Simulation summary

According to r²SCAN, B on C's site next to F on C's site in 4H-SiC (P63mc) (in its lowest form at each charge) (remark: not checked against measurements) has a relaxation volume (charge +2, Fermi level at the valence band top) of 9.5 Å³, a relaxation volume (charge +2, Fermi level at the conduction band bottom) of 10.2 Å³, a slope of the formation energy with tensile biaxial strain in the (001) plane (charge +2, Fermi level at the valence band top) of -353 meV/%, a slope of the formation energy with tensile strain under uniaxial stress along [100] (charge +2, Fermi level at the valence band top, minimum over orientations) of -146 meV/% and a slope of the formation energy with tensile strain under uniaxial stress along [100] (charge +2, Fermi level at the valence band top, maximum over orientations) of -132 meV/%.
According to RPBE, P on Co's site in B20 CoSi (P213) (remark: not checked against measurements) has a relaxation volume of 8.1 Å³, a slope of the formation energy with tensile biaxial strain in the (001) plane (minimum over orientations) of -196 meV/%, a slope of the formation energy with tensile biaxial strain in the (001) plane (maximum over orientations) of -74 meV/%, a slope of the formation energy with tensile strain under uniaxial stress along [100] (minimum over orientations) of -83 meV/% and a slope of the formation energy with tensile strain under uniaxial stress along [100] (maximum over orientations) of 5 meV/%.
At the r2SCAN (VASP) level, Se_Au at the (111) intrinsic stacking fault in Au (Fm-3m) shows a relaxation volume (far from the fault) of 3.9 Å³.
According to r²SCAN, a silicon-site vacancy (V_Si) in ScSi (Cmcm) has a relaxation volume (96-site supercell) of -2.0 Å³.
According to DD-r2SCAN, a tin-for-titanium substitution (Sn_Ti) in anatase (TiO2) (ground-state structure at each charge state q) (remark: not checked against measurements) has a relaxation volume (charge 0) of 7.1 Å³, a slope of the formation energy with tensile biaxial strain in the (001) plane (charge 0) of -57 meV/% and a slope of the formation energy with tensile strain under uniaxial stress along [100] (charge 0) of -23 meV/%.
According to DD-r2SCAN, Cu on Al's site in α-Al2O3 (R-3c) (in its lowest form at each charge) (remark: not checked against measurements) has a relaxation volume (charge 0) of 1.8 Å³.
At the r²SCAN level, a palladium-for-magnesium substitution (Pd_Mg) in rock-salt MgO (ground-state structure at each charge state q) (remark: not checked against measurements) shows a relaxation volume (charge -1, Fermi level at the valence band top) of 10.4 Å³ and a relaxation volume (charge -1, Fermi level at the conduction band bottom) of 0.6 Å³.
At the DD-r2SCAN level, interstitial Tc in diamond cubic Si (Fd-3m) (in its lowest form at each charge) shows a relaxation volume (charge -1, Fermi level at the valence band top) of 0.0 Å³, a relaxation volume (charge -1, Fermi level at the conduction band bottom) of 2.7 Å³, a slope of the formation energy with tensile biaxial strain in the (001) plane (charge -1, Fermi level at the valence band top) of 0 meV/% and a slope of the formation energy with tensile strain under uniaxial stress along [110] (charge -1, Fermi level at the valence band top) of 0 meV/%.
According to DD-r2SCAN, an oxygen-site vacancy (V_O) in sinoite (Si2N2O) (ground-state structure at each charge state q) (remark: not checked against measurements) has a relaxation volume (charge +2, Fermi level at the valence band top) of 3.1 Å³, a relaxation volume (charge +2, Fermi level at the conduction band bottom) of 23.3 Å³, a slope of the formation energy with tensile biaxial strain in the (001) plane (charge +2, Fermi level at the valence band top) of -24 meV/% and a slope of the formation energy with tensile strain under uniaxial stress along [100] (charge +2, Fermi level at the valence band top) of 71 meV/%.
According to HSE06, a lithium-for-aluminum substitution (Li_Al) in wurtzite AlN (P63mc) (ground-state structure at each charge state q) (remark: not checked against measurements) has a relaxation volume (charge 0) of 4.4 Å³, a slope of the formation energy with tensile biaxial strain in the (001) plane (charge 0) of -118 meV/%, a slope of the formation energy with tensile strain under uniaxial stress along [100] (charge 0, minimum over orientations) of -65 meV/% and a slope of the formation energy with tensile strain under uniaxial stress along [100] (charge 0, maximum over orientations) of -30 meV/%.
At the DD-r2SCAN level, the phosphorus self-interstitial (P_i) in zinc-blende InP (F-43m) (ground-state structure at each charge state q) shows a relaxation volume (charge 0) of 23.4 Å³, a slope of the formation energy with tensile biaxial strain in the (001) plane (charge 0, minimum over orientations) of -109 meV/%, a slope of the formation energy with tensile biaxial strain in the (001) plane (charge 0, maximum over orientations) of -66 meV/%, a slope of the formation energy with tensile strain under uniaxial stress along [110] (charge 0, minimum over orientations) of -81 meV/% and a slope of the formation energy with tensile strain under uniaxial stress along [110] (charge 0, maximum over orientations) of 6 meV/%.
According to HSE06, a vacancy of Ga next to interstitial H in β-Ga2O3 (C2/m) (in its lowest form at each charge) (remark: not checked against measurements) has a relaxation volume (charge -1, Fermi level at the valence band top) of -2.6 Å³ and a relaxation volume (charge -1, Fermi level at the conduction band bottom) of -10.0 Å³.